First-principles data

With B3LYP-D4/C-PCM, we obtain for the second intermediate in the aqueous cleavage of the B-O bond of B(OH)2-OSi(OH)3 (a cluster model of borosilicate glass) by water (4 further explicit waters, in pure water, associative path; at this point: adduct) a B-O distance (bond to the leaving group) of 1.520 Å. With B3LYP-D4/C-PCM, we obtain for the first intermediate in the aqueous cleavage of the B-O bond of BF2-OSi(OH)3 (a cluster model of borosilicate glass) by H2F3⁻ (3 further explicit waters, etchant at 1 mol/L, associative path; at this point: adduct) a B-O distance (bond to the leaving group) of 1.438 Å. Calculations on the third intermediate in the aqueous cleavage of the B-O bond of B(OH)2-OSi(OH)3 (a cluster model of borosilicate glass) by water (2 further explicit waters, in pure water, associative path; at this point: adduct) with B3LYP-D4/C-PCM yield a B-O distance (bond to the leaving group) of 1.539 Å. Calculations on the entrance-channel complex of the gas-phase HfH3(CH3O) + BH3 → HfH4 + BH2OCH3 exchange reaction (singlet) with ωB97X-D3(BJ) yield a B-O distance (bond that the reaction forms) of 3.65 Å and a B-O Mayer bond order (bond that the reaction forms) of 0.00. Calculations on the third transition state in the aqueous cleavage of the B-O bond of B(OH)2-OSi(OH)3 (a cluster model of borosilicate glass) by HF (6 further explicit waters, etchant at 1 mol/L, associative path; at this point: B-O breaks) with B3LYP-D4/C-PCM yield a B-O distance (bond to the leaving group) of 1.941 Å and a magnitude of the imaginary frequency of 205 cm-1.